Relaxed structures from a DFT study of a Si vacancy near the interface of SiO2 on 4H-SiC(1-100)

They can include metastable forms and reference structures, such as a clean host or a free molecule. Learned potentials proposed many of the starting structures, and made any amorphous part.

A periodic cell (C80H4O69Si111, net moment 4 μB), relaxed in r2SCAN:
264
Lattice="12.3112 0 0 0 10.0772 0 -0.1149 0.7693 25.09" pbc="T T T"
C 4.614 7.196 0.147
Si 7.632 5.172 0.184
Si 4.539 5.282 0.167
C 7.769 7.077 0.198
C 1.5 7.187 0.232
H 3.048 10.036 0.169
Si 10.759 5.148 0.344
Si 1.489 5.296 0.307
C 10.751 7.04 0.365
C 6.084 4.581 1.049
Si 6.17 7.777 1.046
Si 6.105 2.697 1.133
Si 3.038 2.787 1.117
C 9.162 4.546 1.123
Si 3.067 7.767 1.121
Si -0.006 2.656 1.153
Si 9.193 2.702 1.22
C -0.001 4.541 1.169
C 3.045 4.68 1.178
Si 9.222 7.764 1.19
Si 12.29 7.765 1.175
C 3.054 9.636 1.192
C 12.244 9.643 1.186
C 6.176 9.66 1.154
C 9.201 9.659 1.172
Si 1.509 0.2 2.034
Si 4.602 0.208 2.019
C 1.538 2.092 2.025
C 4.561 2.107 2.002
Si 7.673 0.195 2.084
Si 10.732 0.191 2.088
C 7.642 2.091 2.063
C 10.752 2.086 2.066
C 6.155 7.121 2.844
Si 6.118 5.221 2.871
Si 9.189 5.216 2.91
Si 12.292 5.205 2.943
Si 3.055 5.254 2.942
C 3.067 7.143 2.908
C 9.215 7.112 2.939
C 12.295 7.106 2.934
Si 1.523 2.711 3.811
Si 4.58 2.714 3.797
Si 7.659 2.709 3.825
Si 10.75 2.708 3.829
C 1.521 4.6 3.836
C 4.594 4.605 3.804
C 7.652 4.597 3.797
C 10.736 4.595 3.811
Si 7.669 7.74 3.798
Si 10.755 7.735 3.824
Si 1.526 7.753 3.807
Si 4.613 7.756 3.78
C 1.51 9.64 3.814
C 4.604 9.645 3.803
C 7.675 9.628 3.84
C 10.744 9.624 3.846
Si -0.022 0.19 4.712
Si 3.056 0.188 4.697
Si 6.133 0.19 4.708
Si 9.21 0.186 4.726
C -0.021 2.084 4.703
C 3.052 2.085 4.699
C 6.121 2.084 4.692
C 9.207 2.08 4.711
Si 1.512 5.23 5.611
Si 4.596 5.231 5.584
Si 7.666 5.229 5.583
Si 10.742 5.224 5.594
C 1.528 7.125 5.583
C 4.607 7.127 5.571
C 7.667 7.122 5.571
C 10.752 7.117 5.597
Si -0.028 2.708 6.477
Si 3.048 2.709 6.473
Si 6.131 2.706 6.463
Si 9.212 2.706 6.486
C 3.057 4.6 6.495
C 6.127 4.595 6.467
C 9.209 4.586 6.474
C 12.274 4.589 6.488
Si 3.066 7.744 6.479
Si 6.143 7.746 6.477
Si -0.025 7.757 6.468
Si 9.217 7.756 6.468
C -0.025 9.639 6.489
C 3.052 9.634 6.479
C 6.139 9.634 6.484
C 9.219 9.638 6.499
C 4.593 2.08 7.332
C 1.501 2.082 7.362
C 7.67 2.079 7.36
C 10.755 2.107 7.393
Si 1.511 10.265 7.376
Si 4.595 10.261 7.358
Si 7.679 10.263 7.379
Si 10.756 10.271 7.383
Si 6.128 5.225 8.24
C 0.167 7.048 8.157
C 9.029 7.049 8.159
Si -0.035 5.218 8.276
Si 3.059 5.226 8.286
Si 9.202 5.216 8.259
C 3.081 7.121 8.271
C 6.146 7.119 8.254
Si 1.498 2.7 9.135
Si 4.598 2.705 9.088
Si 7.662 2.704 9.133
C 7.654 4.584 9.109
C 4.601 9.618 9.129
Si 10.756 2.716 9.197
C 1.499 4.582 9.158
C 4.612 4.594 9.172
C 10.732 4.641 9.221
Si 4.629 7.735 9.151
Si 1.532 7.758 9.164
Si 7.679 7.76 9.186
C 1.51 9.638 9.161
C 7.682 9.637 9.159
C 10.765 9.863 9.185
C 3.059 2.046 9.924
C 6.11 2.069 9.971
C 9.194 2.09 10.041
Si 3.067 10.23 10.018
Si 6.128 10.265 10.007
C -0.001 2.122 10.127
Si -0.002 10.283 10.102
Si 9.205 10.265 10.078
Si 1.482 5.234 10.924
Si 7.649 5.228 10.856
C 1.517 7.127 10.933
C 4.661 7.113 10.937
Si 4.648 5.218 10.988
C 7.68 7.129 10.969
Si 10.711 5.238 11.054
C 10.69 7.061 11.322
Si 3.038 2.7 11.622
Si 6.067 2.677 11.724
Si 9.204 2.675 11.817
C 9.112 4.539 11.789
C 3.034 4.587 11.753
Si 3.108 7.695 11.786
Si -0.004 7.779 11.836
C 3.072 9.567 11.805
C 6.133 9.674 11.773
C 6.205 4.549 11.869
Si 6.158 7.802 11.85
C -0.016 9.635 11.892
C 9.208 9.686 11.873
Si -0.008 2.757 11.951
C -0.036 4.646 11.951
Si 9.137 7.81 11.972
C 4.517 2.087 12.599
C 1.618 2.047 12.666
C 7.597 2.114 12.651
C 10.737 2.084 12.732
Si 1.57 10.223 12.704
Si 4.588 10.275 12.664
Si 7.631 10.331 12.701
Si 10.759 10.289 12.805
O 8.697 4.955 13.155
O 3.271 6.921 13.24
O 0.025 7.124 13.352
Si 7.155 4.455 13.536
Si 2.995 5.326 13.464
O 6.32 7.512 13.489
Si 0.102 5.513 13.636
O 8.896 7.581 13.599
H 10.665 2.471 13.758
O 7.307 2.842 13.9
O 2.133 2.511 13.967
Si 3.776 2.768 14.136
H 4.616 9.821 14.069
O 1.576 5.215 14.221
O 1.707 9.712 14.234
O 7.547 9.743 14.224
O 4.021 4.396 14.329
Si 7.572 8.115 14.392
O 10.815 9.818 14.374
O 11.38 5.118 14.812
O 6.656 5.134 14.88
O 4.215 2.071 15.5
Si 1.737 8.998 15.681
O 2.767 7.737 15.755
Si 11.16 9.411 15.909
O 7.57 7.84 15.985
O 0.212 8.526 15.99
Si 11.322 4.701 16.375
Si 6.101 5.168 16.396
O 11.003 3.113 16.455
O 5.055 6.408 16.453
O 9.914 8.676 16.599
O 11.475 0.625 16.811
Si 3.971 7.526 16.836
O 2.263 10.101 16.761
Si 4.194 2.839 16.926
O 5.482 3.788 16.972
O 2.946 3.858 17.08
O 0.44 4.94 17.143
O 10.11 5.473 17.098
O 4.608 9.028 17.093
O 7.405 5.285 17.296
Si 8.472 8.365 17.265
Si 11.679 2.047 17.47
O 0.922 2.428 17.701
Si 3.575 10.152 17.727
Si 1.525 3.93 17.828
O 4.159 1.575 17.946
Si 8.789 5.549 18.033
O 7.756 9.66 17.982
O 3.249 7.101 18.228
O 8.662 7.158 18.369
O 11.025 2.167 18.937
O 8.896 4.378 19.169
O 3.179 9.595 19.199
O 1.81 4.332 19.366
Si 8.019 10.22 19.514
Si 3.337 8.017 19.565
O 9.595 9.805 19.615
O 7.892 1.8 19.797
O 4.826 7.786 20.142
Si 8.565 3.258 20.331
O 11.701 8.166 20.339
Si 11.284 2.171 20.538
O 2.095 7.604 20.486
O 7.021 9.328 20.49
Si 10.68 9.383 20.735
Si 1.211 4.344 20.866
O 11.545 0.649 21.039
O 0.208 3.086 21.019
O 9.91 2.798 21.116
O 0.39 5.739 21.054
Si 0.613 7.347 21.069
Si 6.117 8.073 21.068
O 6.941 6.681 21.232
O 7.781 4.183 21.447
O 2.447 4.153 21.933
O 9.681 8.984 21.935
Si 7.804 5.654 22.16
O 9.246 6.432 22.345
O 5.495 8.336 22.53
O 0.614 7.902 22.575
Si 9.381 7.899 23.061
O 2.939 8.967 23.106
Si 2.751 4.512 23.482
Si 1.409 8.795 23.64
Si 4.476 8.931 23.609
O 4.102 5.422 23.746
O 7.312 5.479 23.709
O 0.775 10.311 23.679
O 4.969 10.497 23.732
O 7.65 0.904 23.852
O 10.5 0.876 23.882
O 1.465 5.425 23.897
O 8.003 8.249 23.896
H 10.702 5.498 24.024
O 10.657 8.134 24.039
Si 6.175 1.122 24.549
Si 11.989 1.043 24.558
Si 9.075 1.211 24.593
O 2.867 3.265 24.559
O 5.963 2.732 24.743
O -0.086 2.662 24.761
O 9.084 2.833 24.808

A periodic cell (C80H4O69Si111, charge +2), relaxed in r2SCAN:
264
Lattice="12.3112 0 0 0 10.0772 0 -0.1149 0.7693 25.09" pbc="T T T"
Si 7.617 5.161 0.176
Si 4.519 5.277 0.17
C 7.754 7.067 0.206
C 1.479 7.18 0.246
C 4.595 7.189 0.158
H 3.025 10.025 0.176
Si 10.746 5.14 0.348
Si 1.472 5.29 0.313
C 10.736 7.032 0.378
Si 6.153 7.771 1.043
Si 6.088 2.691 1.132
Si 3.02 2.784 1.122
C 9.148 4.539 1.133
C 6.068 4.574 1.052
Si 3.043 7.762 1.127
Si 9.18 2.695 1.225
Si 12.29 2.651 1.162
C 12.293 4.537 1.187
C 3.026 4.677 1.193
Si 9.207 7.757 1.194
Si 12.273 7.76 1.187
C 3.034 9.63 1.202
C 12.228 9.638 1.201
C 6.161 9.653 1.162
C 9.188 9.651 1.183
Si 1.492 0.196 2.04
Si 4.586 0.204 2.013
C 1.521 2.089 2.043
C 4.545 2.101 2.007
Si 7.659 0.188 2.08
Si 10.717 0.185 2.092
C 7.628 2.082 2.07
C 10.737 2.08 2.084
Si 6.097 5.213 2.862
Si 9.172 5.207 2.909
Si 3.032 5.253 2.948
C 3.031 7.141 2.935
C 6.133 7.114 2.855
Si 12.275 5.2 2.951
C 9.199 7.106 2.961
C 12.269 7.101 2.968
Si 1.508 2.713 3.818
Si 4.562 2.71 3.789
Si 7.64 2.698 3.82
Si 10.737 2.702 3.836
C 4.575 4.6 3.807
C 7.634 4.586 3.796
C 10.717 4.592 3.83
Si 7.648 7.735 3.788
Si 10.731 7.736 3.842
Si 1.492 7.753 3.842
Si 4.585 7.754 3.774
C 1.492 9.639 3.832
C 4.587 9.641 3.805
C 1.499 4.603 3.86
C 7.663 9.619 3.852
C 10.733 9.62 3.867
Si 3.043 0.19 4.694
Si 6.114 0.187 4.696
Si 9.2 0.169 4.726
Si 12.279 0.197 4.719
C 3.038 2.085 4.706
C 6.104 2.077 4.69
C 9.193 2.069 4.729
C 12.275 2.095 4.729
Si 1.49 5.232 5.629
Si 4.57 5.226 5.573
Si 7.628 5.207 5.561
Si 10.73 5.219 5.597
C 4.569 7.124 5.572
C 7.63 7.1 5.584
C 1.469 7.127 5.662
C 10.716 7.109 5.671
Si 6.11 2.698 6.448
Si 9.144 7.732 6.441
Si 3.039 2.712 6.467
Si 9.2 2.676 6.494
Si 12.271 2.711 6.501
C 3.04 4.602 6.503
C 6.104 4.584 6.46
C 9.185 4.592 6.47
C 12.249 4.625 6.536
Si 6.097 7.748 6.45
Si 3.039 7.752 6.485
C -0.021 9.644 6.502
C 3.044 9.638 6.484
C 6.126 9.63 6.477
C 9.21 9.598 6.538
Si 12.243 7.782 6.554
C 4.583 2.081 7.331
C 1.496 2.093 7.368
C 7.654 2.071 7.352
C 10.743 2.05 7.418
Si 10.774 10.207 7.411
Si 1.519 10.28 7.377
Si 4.588 10.266 7.35
Si 7.661 10.261 7.36
Si 6.096 5.211 8.218
Si 9.161 5.173 8.229
C 6.129 7.104 8.217
Si 3.043 5.226 8.283
Si 12.226 5.276 8.323
C 3.043 7.125 8.279
C 12.115 7.242 8.447
Si 1.49 2.718 9.128
Si 4.596 2.709 9.08
Si 7.67 2.683 9.116
C 7.639 4.596 9.092
Si 4.62 7.744 9.15
Si 7.645 7.734 9.096
C 4.614 9.624 9.122
C 7.723 9.606 9.121
Si 10.742 2.71 9.175
C 1.47 4.621 9.161
C 4.601 4.599 9.171
C 10.687 4.641 9.188
Si 1.544 7.787 9.206
C 10.822 9.42 9.202
C 1.528 9.655 9.169
C 11.134 7.93 9.401
C 3.057 2.071 9.923
C 6.121 2.068 9.96
C 9.217 2.05 10.012
Si 9.26 10.225 10.049
Si 3.091 10.255 10.024
Si 6.148 10.259 9.996
C -0.026 2.11 10.101
Si 0.032 10.284 10.116
C 10.81 7.274 10.731
Si 7.663 5.239 10.839
Si 1.51 5.252 10.934
C 4.706 7.126 10.925
C 7.751 7.138 10.86
Si 4.666 5.23 10.986
Si 10.754 5.308 10.961
C 1.566 7.149 10.962
Si 3.058 2.723 11.626
Si 6.087 2.686 11.72
Si 9.243 2.702 11.791
C 3.055 4.611 11.755
C 6.232 4.562 11.849
C 9.157 4.609 11.761
Si 3.168 7.726 11.799
Si 0.036 7.812 11.8
Si 6.225 7.815 11.806
Si 9.236 7.871 11.79
C 3.109 9.594 11.802
C 6.175 9.685 11.759
C 9.258 9.72 11.829
Si -0.006 2.775 11.932
C -0.041 4.676 11.898
C 0.018 9.657 11.896
C 4.535 2.111 12.604
C 7.634 2.133 12.627
C 1.627 2.079 12.654
C 10.754 2.108 12.727
Si 1.61 10.251 12.718
Si 4.628 10.297 12.669
Si 7.685 10.34 12.672
Si 10.791 10.313 12.818
O 8.722 4.935 13.134
O 3.347 6.953 13.24
O 12.086 7.1 13.238
O 6.495 7.461 13.402
O 9.072 7.541 13.404
Si 7.172 4.456 13.53
Si 3.004 5.371 13.466
Si 0.045 5.519 13.601
H 10.681 2.505 13.751
O 2.125 2.574 13.946
O 7.33 2.841 13.878
O 1.547 5.347 14.148
H 4.681 9.823 14.066
Si 3.774 2.801 14.151
O 1.768 9.725 14.23
O 7.689 9.688 14.162
O 3.998 4.43 14.342
Si 7.764 8.056 14.296
O 10.844 9.825 14.367
O 11.377 5.069 14.787
O 6.644 5.13 14.853
O 4.207 2.082 15.497
O 2.838 7.742 15.735
Si 1.8 8.994 15.683
O 7.75 7.768 15.879
O 0.271 8.496 15.922
Si 11.229 9.399 15.904
O 11.053 3.076 16.439
Si 11.357 4.665 16.367
Si 6.132 5.16 16.395
O 5.113 6.419 16.471
O 10 8.664 16.608
O 11.585 0.605 16.787
O 2.304 10.094 16.765
Si 4.218 2.836 16.941
Si 4.016 7.528 16.851
O 5.512 3.777 16.951
O 2.982 3.866 17.097
O 0.483 4.927 17.099
O 10.154 5.439 17.09
O 4.648 9.028 17.115
O 7.465 5.251 17.243
Si 8.545 8.329 17.235
Si 11.731 2.025 17.473
O 0.964 2.429 17.721
Si 1.555 3.935 17.837
Si 3.608 10.145 17.75
O 4.194 1.569 17.949
O 7.79 9.61 17.933
Si 8.828 5.514 18.019
O 3.255 7.101 18.218
O 8.699 7.125 18.338
O 11.043 2.121 18.92
O 8.909 4.348 19.155
O 3.193 9.584 19.212
O 1.812 4.356 19.371
Si 8.018 10.187 19.478
Si 3.328 8 19.572
O 9.591 9.771 19.606
O 7.893 1.77 19.764
O 4.807 7.748 20.162
Si 8.565 3.227 20.314
O 11.681 8.137 20.345
O 7.007 9.299 20.446
Si 11.287 2.141 20.526
O 2.073 7.589 20.475
Si 10.668 9.36 20.736
Si 1.201 4.332 20.867
O 0.209 3.063 21
O 11.54 10.699 21.041
O 9.909 2.764 21.097
O 0.375 5.72 21.074
Si 0.597 7.327 21.071
Si 6.11 8.056 21.062
O 6.941 6.668 21.241
O 7.792 4.164 21.435
O 2.431 4.136 21.942
O 9.67 8.976 21.945
Si 7.804 5.632 22.155
O 9.24 6.417 22.368
O 5.5 8.342 22.533
O 0.601 7.889 22.579
Si 9.373 7.89 23.067
O 2.926 8.948 23.116
Si 2.732 4.5 23.484
Si 1.393 8.784 23.639
Si 4.466 8.922 23.603
O 7.305 5.457 23.711
O 0.768 10.303 23.696
O 4.947 10.491 23.747
O 4.081 5.413 23.759
O 7.637 0.896 23.862
O 10.489 0.866 23.894
O 1.446 5.411 23.912
O 8 8.249 23.915
H 10.694 5.483 24.033
O 10.647 8.128 24.055
Si 6.159 1.115 24.547
Si 11.977 1.036 24.562
Si 9.063 1.203 24.593
O 2.847 3.257 24.573
O 5.95 2.724 24.749
O -0.101 2.655 24.779
O 9.076 2.824 24.819

A periodic cell (C80H4O69Si111, charge +1, net moment 1 μB), relaxed in r2SCAN:
264
Lattice="12.3112 0 0 0 10.0772 0 -0.1149 0.7693 25.09" pbc="T T T"
Si 7.618 5.158 0.18
Si 4.519 5.273 0.174
C 7.755 7.064 0.207
C 1.478 7.176 0.248
C 4.595 7.186 0.159
H 3.022 10.023 0.179
Si 1.471 5.286 0.317
Si 10.745 5.137 0.353
C 10.736 7.028 0.381
Si 6.154 7.767 1.049
Si 6.089 2.687 1.136
Si 3.019 2.78 1.125
C 9.147 4.535 1.133
C 6.068 4.57 1.052
Si 3.042 7.758 1.134
Si 12.29 2.646 1.167
Si 9.18 2.69 1.229
C 12.293 4.532 1.187
C 3.026 4.673 1.192
Si 9.207 7.752 1.2
Si 12.272 7.755 1.195
C 3.033 9.626 1.204
C 6.161 9.65 1.164
C 9.188 9.646 1.186
C 12.227 9.633 1.204
Si 1.491 0.191 2.048
Si 4.585 0.2 2.019
C 1.521 2.085 2.043
C 4.545 2.098 2.007
Si 7.659 0.183 2.087
Si 10.717 0.18 2.101
C 7.628 2.078 2.071
C 10.736 2.075 2.084
Si 6.097 5.209 2.867
Si 9.172 5.203 2.914
C 3.031 7.137 2.934
C 6.134 7.11 2.855
Si 3.031 5.249 2.952
Si 12.274 5.195 2.956
C 9.198 7.101 2.96
C 12.268 7.097 2.97
Si 1.506 2.708 3.823
Si 4.561 2.706 3.794
Si 7.642 2.693 3.826
Si 10.737 2.696 3.842
C 4.575 4.597 3.806
C 7.633 4.581 3.795
C 10.717 4.586 3.828
Si 7.649 7.73 3.797
Si 4.585 7.75 3.779
C 1.49 9.635 3.834
C 4.586 9.638 3.805
C 1.5 4.598 3.858
Si 1.491 7.748 3.851
Si 10.729 7.73 3.854
C 7.662 9.615 3.853
C 10.731 9.614 3.869
Si 3.041 0.186 4.7
Si 6.113 0.183 4.701
Si 9.2 0.159 4.738
Si 12.276 0.189 4.733
C 3.038 2.081 4.705
C 6.103 2.074 4.69
C 9.193 2.062 4.729
C 12.274 2.088 4.728
Si 1.489 5.23 5.632
Si 4.569 5.224 5.577
Si 7.63 5.205 5.565
Si 10.731 5.216 5.601
C 4.57 7.122 5.57
C 7.631 7.097 5.583
C 1.471 7.124 5.659
C 10.714 7.106 5.668
Si 3.037 2.71 6.472
Si 6.111 2.696 6.452
Si 9.204 2.677 6.498
Si 12.27 2.71 6.503
C 3.041 4.6 6.502
C 6.104 4.582 6.458
C 9.185 4.587 6.466
C 12.25 4.618 6.53
Si 3.04 7.749 6.492
Si 6.099 7.744 6.453
Si 9.145 7.715 6.469
C -0.028 9.639 6.508
C 3.042 9.636 6.484
C 6.124 9.628 6.476
C 9.209 9.591 6.539
Si 12.241 7.768 6.572
C 4.583 2.079 7.329
C 7.655 2.069 7.349
C 1.495 2.093 7.368
C 10.743 2.057 7.417
Si 10.768 10.211 7.433
Si 1.513 10.276 7.386
Si 4.586 10.263 7.353
Si 7.663 10.257 7.362
Si 6.099 5.213 8.22
Si 9.164 5.196 8.225
C 6.135 7.105 8.216
Si 3.043 5.234 8.284
Si 12.227 5.297 8.314
C 3.056 7.129 8.278
C 12.158 7.236 8.43
Si 1.489 2.728 9.131
Si 4.598 2.709 9.08
Si 7.676 2.687 9.114
C 7.642 4.597 9.086
Si 4.622 7.743 9.146
Si 7.653 7.734 9.095
C 4.615 9.624 9.121
C 7.723 9.605 9.119
Si 10.749 2.726 9.179
C 1.472 4.628 9.154
C 4.603 4.599 9.167
C 10.69 4.655 9.187
Si 1.524 7.781 9.19
C 10.835 9.477 9.211
C 1.531 9.659 9.17
C 11.108 7.938 9.386
C 3.06 2.072 9.92
C 6.125 2.067 9.954
C 9.219 2.058 10.008
Si 9.274 10.23 10.033
Si 3.086 10.252 10.02
Si 6.151 10.256 9.991
C -0.015 2.129 10.106
Si 0.014 10.291 10.103
Si 7.667 5.238 10.834
C 10.82 7.267 10.793
Si 1.505 5.264 10.928
C 4.704 7.126 10.924
C 7.75 7.137 10.858
Si 4.665 5.231 10.982
Si 10.744 5.334 10.967
C 1.567 7.154 10.956
Si 3.057 2.724 11.62
Si 6.09 2.684 11.713
C 3.054 4.611 11.749
Si 9.243 2.704 11.785
C 6.232 4.56 11.844
C 9.156 4.601 11.756
Si 3.158 7.723 11.79
Si 0.016 7.808 11.792
Si 6.226 7.813 11.796
Si 9.254 7.857 11.781
C 3.111 9.594 11.802
C 6.177 9.684 11.754
C 9.261 9.716 11.818
Si -0.003 2.788 11.928
C -0.042 4.688 11.904
C 0.022 9.663 11.894
C 4.539 2.11 12.597
C 7.635 2.13 12.621
C 1.629 2.082 12.651
C 10.756 2.111 12.72
Si 1.605 10.253 12.705
Si 4.63 10.294 12.66
Si 7.692 10.336 12.659
Si 10.797 10.313 12.799
O 8.718 4.939 13.133
O 3.342 6.949 13.237
O 12.161 7.124 13.273
O 6.494 7.462 13.398
O 9.074 7.544 13.407
Si 7.173 4.453 13.519
Si 3.008 5.365 13.458
Si 0.066 5.536 13.6
H 10.678 2.505 13.744
O 2.136 2.565 13.948
O 7.328 2.839 13.875
Si 3.782 2.798 14.138
H 4.687 9.828 14.06
O 1.561 5.316 14.162
O 1.771 9.741 14.228
O 7.688 9.691 14.156
O 4.01 4.426 14.335
Si 7.766 8.06 14.282
O 10.84 9.834 14.362
O 6.646 5.127 14.848
O 11.389 5.092 14.791
O 4.217 2.086 15.493
O 2.836 7.752 15.733
Si 1.799 9.006 15.671
O 7.748 7.775 15.872
O 0.272 8.513 15.932
Si 11.226 9.41 15.89
O 11.053 3.093 16.441
Si 11.363 4.681 16.361
Si 6.133 5.164 16.383
O 5.115 6.424 16.468
O 10.003 8.673 16.609
O 11.572 0.616 16.784
Si 4.017 7.534 16.842
O 2.306 10.101 16.763
Si 4.221 2.842 16.931
O 5.512 3.787 16.956
O 2.982 3.867 17.096
O 0.484 4.936 17.11
O 10.16 5.45 17.095
O 4.652 9.033 17.112
O 7.466 5.255 17.236
Si 8.544 8.335 17.222
Si 11.727 2.034 17.466
O 0.961 2.433 17.723
Si 3.611 10.152 17.741
Si 1.556 3.938 17.835
O 4.197 1.575 17.945
O 7.791 9.616 17.931
Si 8.827 5.523 18.011
O 3.259 7.107 18.213
O 8.694 7.133 18.332
O 11.041 2.128 18.918
O 8.905 4.356 19.151
O 3.199 9.592 19.207
O 1.82 4.354 19.372
Si 8.019 10.19 19.474
Si 3.332 8.007 19.564
O 9.59 9.776 19.61
O 7.894 1.774 19.761
O 4.809 7.753 20.158
Si 8.565 3.234 20.309
O 11.685 8.144 20.345
O 7.007 9.303 20.446
Si 11.286 2.147 20.521
O 2.077 7.598 20.469
Si 10.669 9.365 20.738
Si 1.205 4.335 20.866
O 0.207 3.07 20.998
O 11.539 10.706 21.04
O 9.909 2.772 21.093
O 0.382 5.726 21.068
Si 0.602 7.333 21.069
Si 6.11 8.06 21.062
O 6.94 6.672 21.24
O 7.79 4.169 21.431
O 2.431 4.137 21.944
O 9.674 8.975 21.946
Si 7.804 5.636 22.156
O 9.242 6.419 22.361
O 5.496 8.343 22.531
O 0.606 7.89 22.577
Si 9.375 7.889 23.069
O 2.926 8.949 23.12
Si 2.731 4.499 23.489
Si 1.393 8.782 23.646
Si 4.466 8.92 23.609
O 7.308 5.458 23.71
O 0.765 10.299 23.697
O 4.949 10.488 23.747
O 4.081 5.412 23.759
O 7.637 0.892 23.864
O 10.488 0.862 23.896
O 1.445 5.412 23.912
O 8 8.243 23.912
H 10.692 5.483 24.035
O 10.649 8.124 24.056
Si 11.976 1.031 24.569
Si 6.16 1.111 24.553
Si 9.063 1.198 24.6
O 2.846 3.255 24.573
O 5.951 2.721 24.75
O -0.102 2.65 24.779
O 9.075 2.82 24.82
